1. β-Si3N4(0001) with 6.0 NH2 and 6.0 NH per nm², after 6.0 exchanges per nm² of NH2 for Cl, one impact of a neutral 25 eV Ar atom, incident along the normal, aimed at a point 0.1 Å from the highest Si atom, on a line that passes 1.00 Å from Cl 1.7 Å above the top and 0.10 Å from Si 0.1 Å below the top, slab at 0 K, at the moment of the greatest force on the projectile: r2SCAN+rVV10 on r2SCAN geometries (remark: not checked against measurements; one trajectory, not a mean) E_pot relative to the resting slab plus the isolated projectile 9.08 eV
2. HfO4Si (I41/amd, tetragonal), tin at the hafnium position, charge +1, spin 1/2, about C1 symmetry, nucleus: Si with 4 O at 1.61 to 1.66 Å, 2.94 Å from the atom with the most spin: DD-PBE0 on HSE06 geometries (remark: the isotropic part lacks core polarization) isotropic part of the ²⁹Si hyperfine tensor 12.4 MHz, ²⁹Si dipolar hyperfine coupling T (A∥ = a_iso + 2T) -0.54 MHz
3. O on N's site with added H near the interface of Al2O3 on GaN(0001), 0.9 Å into the GaN from interface 1, the Ga face, (0001), of GaN against Al2O3: HISS (remark: one site in one model; not checked against measurements) binding energy with respect to atomic H (positive = exothermic binding), q = 0 → 0 2.44 eV, energy gain upon attaching an isolated hydrogen atom with the electron chemical potential at the VBM of GaN 4.24 eV, Eb vs. free H atom (EF = Ev + Eg/2 in GaN, > 0 if bound) 2.21 eV, binding energy with respect to free atomic hydrogen for a Fermi level at the GaN conduction-band edge (positive means favourable) 1.78 eV
4. cuprite (Cu2O), chlorine at the oxygen position, net spin 1 μB at charge 0 and 0 μB at charge -1, in a metastable form at charge 0: DD-r2SCAN (remark: it has rearranged away from the named sites; one charge is never the lowest (negative U)) charge-state transition level (−/0) referenced to the VBM 0.77 eV, charge-state transition level (−/0) under the CBM 1.37 eV
5. GaInO4Zn (R3m, rhombohedral), manganese at the indium position, ordered model, charge +1, 3 unpaired electrons, no free-carrier scattering, averaged over directions: HSE06 (partly with r2SCAN force constants) + T-matrix and Boltzmann transport (remark: the same calculation in r2SCAN missed its lab check on dopants that give free carriers; the defect's scattering is probably a little low; leaves out scattering by the defect's spin or reorientation; the change in the bonds probably reaches beyond the atoms calculated; the real, disordered material conducts heat much less well) critical defect concentration for a 10% drop in κL at room temperature 9.4e+19 per cm³
6. zinc blende GaP (F-43m, cubic), tin at the phosphorus position, in its lowest form at each charge: HSE06 (remark: not checked against measurements) CTL (0/-1) referenced to the valence band edge, cell volume changed hydrostatically by -1.5% 0.543 eV, CTL (0/-1) referenced to the valence band edge, cell volume changed hydrostatically by +1.5% 0.545 eV, (0/-1) transition level above the valence band maximum under -2% biaxial (001) in-plane strain, for the lowest-energy orientation 0.523 eV, (0/-1) transition level above the valence band maximum under +2% biaxial (001) in-plane strain, for the lowest-energy orientation 0.457 eV, (0/-1) charge transition level above the VBM at -1% strain under uniaxial stress along [110], most favorable defect orientation 0.522 eV, (0/-1) charge transition level above the VBM at +1% strain under uniaxial stress along [110], most favorable defect orientation 0.531 eV
7. amorphous Ga-Zn oxide (Ga:Zn = 1:5), Zn atom (bonded to 4 O; 3.01 Å from the defect) at an O vacancy holding one H (charge -1; as H on metal; the missing O was bonded to 1 Ga and 2 Zn; nearest metals Ga at 1.5 Å, Zn at 1.5 Å, Zn at 1.9 Å, Zn at 3.1 Å and Zn at 3.2 Å): r2SCAN (remark: such values missed their lab check; a learned potential made the glass; it may ionize in a larger cell; metals trap two of the electrons, and in HSE06 such forms are almost never as stable as charge +1) QCC C_Q for Zn-67 30.8 MHz, ηQ 0.13
8. amorphous ternary oxide containing gallium and zinc in a mole ratio of 5 to 1, Ga atom (bonded to 4 O; 3.73 Å from the defect) at an O vacancy (charge +2; the missing O was bonded to 2 Ga and 1 Zn; nearest metals Ga at 2.0 Å, Ga at 2.1 Å, Zn at 2.5 Å, Ga at 3.6 Å and Zn at 3.7 Å): r2SCAN (remark: not checked against measurements; a learned potential made the glass; without the cell's charged background, about 0.2 eV higher per unit of positive charge; with the core hole its sign may differ) Ga 1s binding energy shift without final-state effects, relative to the Ga average in the defect-free film 0.20 eV, Ga 1s binding energy shift without final-state effects, relative to the same atom in the absence of the defect 0.22 eV
9. bare monoclinic HfO2(-111), Si atom (in Cl3Si; bonded to 3 Cl, and to Hf of the surface) of the adsorbed product of the step SiCl3* → SiCl2* + Cl* (earlier: Si2Cl6 dissociates at its bond to SiCl3; SiCl3 = trichlorosilyl), coverage 0.76 per nm²: r2SCAN ΔSCF on r2SCAN+rVV10 geometries (remark: not checked against measurements; the product may have lower forms) BE(Si 2p3/2) − BE(Si 2p3/2, Si bonded to 3 Cl and Si in Si2Cl6 gas) -2.38 eV, initial-state contribution to the Si 2p3/2 core-level shift relative to Si bonded to 3 Cl and Si in gas-phase Si2Cl6 -1.33 eV, ΔBE_final-state(Si 2p3/2) vs. Si bonded to 3 Cl and Si in Si2Cl6(g) -1.05 eV
10. Ga2O3 with an amorphous structure, O atom (bonded to 3 Ga; 2.72 Å from the defect) at an O vacancy holding two H (charge +2; as one H on metal and a hydroxyl; the missing O was bonded to 3 Ga; nearest metals Ga at 1.8 Å, Ga at 1.9 Å, Ga at 2.3 Å, Ga at 3.0 Å and Ga at 3.7 Å): LAK on r2SCAN geometries (remark: such values missed their lab check; a learned potential made the glass) ¹⁷O quadrupole coupling C_Q (eQV_zz/h) 4.44 MHz
11. Al(CH3)3(ads) → Al(CH3)2(ads) + CH3(ads) on Al3Ti(110) (Al termination, F precoverage 15.0 nm⁻²), 1.4 nm² cell: optB88-vdW//rev-vdW-DF2 (remark: this method puts whole depositions too far uphill; the surface itself rearranges; the layer rearranges into a lower form than its reference; the layer has a lower arrangement that the search missed; may include a further rebuilding of the surface) ΔE of reaction with adsorbates at infinite separation -1.68 eV
12. gas-phase dissociative ionization e⁻ + SbPhCl2 → SbCl2⁺ + Ph + 2 e⁻: CCSD(T)//ωB97X-D3(BJ) (remark: not checked against measurements) reaction threshold energy from thermochemistry at 0 K 11.25 eV